{"formula": "gold triiodide", "sg": "P2₁/c", "xc": "HSE06", "calculated band gap [eV]": 0.77}